Computed values

compound  space group  theory  lowest optical-branch frequency at the BZ center (negative for an imaginary mode) [cm⁻¹]
MgHgS2  R3m  vdW-DF-cx  46.22